Calculated properties

Sc7As2Te2 (Imm2) by r2SCAN+rVV10 -> density ρ 4.97 g/cm3, energy above the convex hull of competing phases 52 meV/atom, crystal binding energy relative to isolated atoms 4.78 eV/atom, total DOS at the Fermi energy 0.50 per eV per atom
YInN2 (Pnma) by a photodiode's simulation (drift-diffusion, with HSE06's gap and AMSET on r2SCAN's bands) -> photodiode cut-off frequency 3.85 GHz, efficiency-bandwidth product 3.85 GHz, photodiode saturation current density 1073.0 A/cm², photodiode quantum efficiency (QE) at 248 nm 100 %
DyFe2B2 (I4/mmm) by r2SCAN -> density ρ 8.32 g/cm3, energy above the convex hull of competing phases 47 meV/atom, total DOS at the Fermi energy 0.33 per eV per atom
CaBi2Ta2O9 (Cmc21) by r2SCAN -> density ρ 8.55 g/cm3, energy above the convex hull of competing phases -25 meV/atom, crystal binding energy relative to isolated atoms 6.04 eV/atom
YTi2O5 (Pmn2_1) by r2SCAN+U -> computed Eg (with SOC) 0.90 eV
Sr2Au3Bi (Fmmm) by r2SCAN+rVV10 -> density ρ 9.94 g/cm3, energy above the convex hull of competing phases 39 meV/atom, crystal binding energy relative to isolated atoms 3.70 eV/atom, total DOS at the Fermi energy 0.30 per eV per atom
CaIn2P2 (P6_3/mmc), temperature: 600, carriers: electrons, doping: 19 by r2SCAN -> ratio of the maximum n-type power factor along the best axis to the worst-axis power factor at the same carrier concentration (AMSET, 600 K) 4.5, peak n-type ZT at 600 K with an assumed lattice thermal conductivity 0.70, electron DP constant 3.0 eV, ε∞ used in AMSET 10.1
Ca2RuGa3 (P6_3/mmc) by phonons alone in r2SCAN, at 300 K -> electronic mean free path ℓ at T = 300 K from r²SCAN, with any spin–orbit coupling correction included 3.5 nm, phonon contribution to the electrical resistivity at 300 K at the r2SCAN level, with any spin-orbit coupling (SOC) correction included 60.82 μΩ-cm
Ba2HfO4 (I4/mmm) by r2SCAN0 (remark: without LO-TO splitting) -> highest Γ-point phonon frequency 563 cm-1
Ga4GeSb2Te (I-42m) by Boltzmann equation in r2SCAN+rVV10 -> proportion of κL due to wave-like phonon tunnelling at 300 K (Boltzmann equation, r2SCAN) 0.82 %, max-to-min anisotropy ratio of the phonon thermal conductivity at 300 K from r²SCAN BTE calculations 1.14, minimum principal component of κph(300 K) from the BTE at the r²SCAN level 12.33 W m⁻¹ K⁻¹, mean fractional phonon linewidth at T = 300 K from r²SCAN Boltzmann transport calculations 0.76 %, mean phonon thermal conductivity κph at 300 K calculated using r2SCAN with van der Waals corrections 13.46 W m⁻¹ K⁻¹
ErMoO4Br (P-1) by r2SCAN -> phononic thermal conductivity κph parallel to the crystallographic a axis at 300 K from the BTE at the r2SCAN level 1.33 W m⁻¹ K⁻¹, lattice thermal cond. κ_latt ∥ b (T = 300 K, r2SCAN, Boltzmann eq.) 1.03 W m⁻¹ K⁻¹, lattice thermal conductivity along the c axis at 300 K (BTE, r2SCAN) 1.27 W m⁻¹ K⁻¹, κ-weighted median phonon MFP (r2SCAN, BTE, 300 K) 10.3 nm, isotropic average of the lattice thermal conductivity tensor at 300 K without isotopic disorder (phonon Boltzmann equation, r2SCAN meta-GGA) 1.28 W m⁻¹ K⁻¹, four-phonon scattering fraction for heat-carrying modes at 300 K from the Boltzmann transport equation with r2SCAN 20.2 %
Rb2CdGeTe4 (I-42m) by r2SCAN -> shear modulus μ 10 GPa, Young's modulus E 24 GPa
Bi2SeS2 (R-3m), start: r²SCAN, carriers: electrons by G0W0@r2SCAN -> smallest principal electron effective mass (G₀W₀) 0.14 m₀, G₀W₀ conduction-band effective mass in the heavy-mass direction 1.12 m₀, assured m*_DOS,e (G₀W₀) 0.25 m₀, G0W0 Fermi surface complexity factor for electrons 1.4, assured electron Fermi-surface complexity factor Nv*K* at the G₀W₀ level 1.4
BiSc3S6(100) surface (Fdd2) by r2SCAN+rVV10 -> surface energy per unit area 0.52 J m-2
Hg3BeTe4 (P-43m) by r2SCAN+rVV10 -> shear modulus μ 17 GPa, Young's modulus E 46 GPa
Zn2GaO2N (Cmc2_1) by HSE06 -> frequency of the highest optical mode at Γ calculated with the HSE06 hybrid functional, neglecting LO–TO splitting 729 cm-1, Raman scattering efficiency of the strongest peak in the 150–450 cm⁻¹ range (HSE06) 63.9 10⁻⁹ per cm and steradian, sum of HSE06 scattering efficiencies of all Raman peaks from 150 to 450 cm⁻¹ excluding longitudinal optical phonons 79.7 10⁻⁹ per cm and steradian, area of the dominant Raman band in the 150–450 cm⁻¹ window normalised to the whole-spectrum area, from the HSE06 hybrid functional 48 %, position of the strongest Raman peak between 150 and 450 cm⁻¹ (HSE06) 267 cm-1